[r2SCAN+rVV10] CuAu-ordered GaSb0.5As0.5 (100) [P-4m2, #115]: specific surface energy = 0.72 J/m2